[r²SCAN] Co5B16 in Pmma: theoretical bandgap = 0.00 eV
[r²SCAN] La2Au12Al7 in P-6: theoretical bandgap = 0.00 eV
[HSE] tetragonal HfNi2Sb2Sc in I-42d: theoretical bandgap = 0.00 eV
[HSE] monoclinic I6InZr in C2: theoretical bandgap = 0.39 eV